First-principles data

At the DFT-PBEsol level, the (001) surface of monoclinic OsSbS in No. 14 (8.7 Å thick) shows a surface formation energy of 1.4 J m⁻².

At the PBE+D3(BJ) level, monoclinic Bi₂InSbSe₆ in No. 8 shows a m_e* of 0.23 m_e.

According to DFT-PBE, a Mo dopant on a Nb site in rhombohedral LiNbF₆ (lithium niobium fluoride) in No. 148 (site fraction 1/4) has a net spin magnetic moment per cell of 1 μ_B and a maximum spin magnetic moment on a single atom of 0.812 μ_B.

According to DFT (r2SCAN), wurtzite MgS in P63mc has a calculated largest E_g near the Fermi energy of 4.161 eV and a calculated energy gap between occupied and unoccupied states of 4.161 eV.

At the DFT-PBEsol level, an O dopant on a C site in rhombohedral Zr₂CN in No. 166 (site fraction 1/7) shows an electronic DOS in a window of about ±0.4 eV centered on the Fermi energy of 0.253 states/eV per atom.

According to DFT (r2SCAN), the (001) surface of AgCuSn in I4/mmm (12.6 Å film) has a nearest-neighbor distance averaged over all atoms of 2.704 Å, a film thickness (nucleus to nucleus) of 9.981 Å and a minimum interatomic distance of 2.674 Å.

According to rev-vdW-DF2, a nanosheet of monoclinic Pt₃S₂Se₄ in No. 12 (2 ML) has an ionization potential (IP) of 5.4 eV.

At the PBE0@PBE level, the (112̄0) surface of trigonal ordered Ge₀.₂₅Si₀.₇₅ in No. 156 (H-passivated thin film, t = 3.8 Å) shows an ionization potential (IP) of 6.4 eV.

At the DFT (r2SCAN) level, an Al dopant on a Ga site in A15 Nb₃Ga (25% Al-doped) shows a lattice parameter a of 5.163 Å, an average distance from the dopant site to its 12 nearest neighbors of 2.886 Å and a per-atom volume change ΔV/V_0 of 0.153 %.

According to DFT-PBEsol, rhombohedral Hf₂Ti₂C₃N in No. 166 has a lattice parameter a of 3.143 Å, a cell parameter along the c axis of 30.69 Å, a ρ_calc of 9.540 g/cm3, a nearest-neighbor distance averaged over all atoms of 2.200 Å and a minimum interatomic distance of 2.161 Å.

According to PET-OMat-S+D3(BJ) (machine-learned potential), CsRbK2Se6 in Cm has a S-wave velocity of the polycrystalline material of 1.496 km/s and a θ_D^el of 155.6 K.

According to DFT (r2SCAN), orthorhombic ordered Mg₀.₆Zn₀.₄O in No. 71 (remark: doubtful: it includes the strain energy of another functional's geometry) has a formation enthalpy of -2.5 eV/atom.